DFT results

formula & system & functional & remark & result \\
\hline
normal Al-O bond near the interface of a-Al2O3 on a-InGaZnO4 & 0.3 Å into the amorphous InGaZnO4 from interface 1, total charge 0, reaction: among the atoms of Al-O + HF, a step that breaks In-O, In-O, In-O, In-O, In-O, O-Al and O-H and forms In-F, In-O, In-O, In-O, In-O, O-Al and O-H & HSE06 & one path at one site in one model; may include a change elsewhere in the stack; not checked against measurements & energy of the initial state relative to the neutral site alone and HF in the gas -0.57 eV; energy of the final state relative to the neutral site alone and HF in the gas -0.39 eV \\
regular Ge-O bond near the interface of GeO2 on Ge(001) & 1.4 Å into the amorphous GeO2 from interface 1, total charge 0, reaction: Ge-O + HF → Ge-F + H-O & HISS & one path at one site in one model; may include a change elsewhere in the stack; the reactants have a lower arrangement; not checked against measurements & energy of the initial state relative to the neutral site alone and HF in the gas -0.12 eV \\